Computed values

formula	symmetry	method	energy above the convex hull [meV per atom]	cohesive energy [eV per atom]	density ρ [g cm⁻³]
cesium scandium fluoride (Cs₃ScF₆)	P2₁/c	r2SCAN	0.0	4.68	4.19